1. LaRh2AsP (space group P4/nmm): r2SCAN L* (CIELAB colour) 72, CIELAB a* (+ red, − green) 6, yellowness (b*) 2, colour coordinate C* (CIELAB) 6
2. Sr2Ir3AgGa4 (space group P-4m2): r2SCAN L* (CIELAB colour) 80, CIELAB a* (+ red, − green) 2, yellowness (b*) 1, colour coordinate C* (CIELAB) 2
3. orthorhombic BaMgPdGa2 (space group No. 44): r2SCAN L* (CIELAB colour) 83, CIELAB a* (+ red, − green) -1, yellowness (b*) 9, colour coordinate C* (CIELAB) 9
4. hexagonal TiTaAlC (space group No. 187): r2SCAN L* (CIELAB colour) 71, CIELAB a* (+ red, − green) 4, yellowness (b*) -1, colour coordinate C* (CIELAB) 4
5. ZrTi3Sb4 (space group R3): r2SCAN L* (CIELAB colour) 74, CIELAB a* (+ red, − green) 2, yellowness (b*) 2, colour coordinate C* (CIELAB) 3
6. monoclinic Yb2ScSbO6 (space group No. 14): r2SCAN L* (CIELAB colour) 33, CIELAB a* (+ red, − green) 31, yellowness (b*) -11, colour coordinate C* (CIELAB) 33
7. tetragonal Nb5GaB2 (space group No. 140): r2SCAN L* (CIELAB colour) 77, CIELAB a* (+ red, − green) 1, yellowness (b*) 3, colour coordinate C* (CIELAB) 3
8. tetragonal ScAgAs2 (space group No. 129): r2SCAN L* (CIELAB colour) 77, CIELAB a* (+ red, − green) 2, yellowness (b*) 4, colour coordinate C* (CIELAB) 5
9. tetragonal Ag6Al (space group No. 139): r2SCAN L* (CIELAB colour) 88, CIELAB a* (+ red, − green) -1, yellowness (b*) 1, colour coordinate C* (CIELAB) 2
10. cubic CaScZn4 (space group No. 216): r2SCAN L* (CIELAB colour) 86, CIELAB a* (+ red, − green) -4, yellowness (b*) 33, colour coordinate C* (CIELAB) 34
11. rhombohedral Al3Te4 (space group No. 166): r2SCAN+rVV10 L* (CIELAB colour) 65, CIELAB a* (+ red, − green) -3, yellowness (b*) -7, colour coordinate C* (CIELAB) 8
12. orthorhombic NbPN3 (space group No. 38): r2SCAN L* (CIELAB colour) 59, CIELAB a* (+ red, − green) -3, yellowness (b*) 12, colour coordinate C* (CIELAB) 12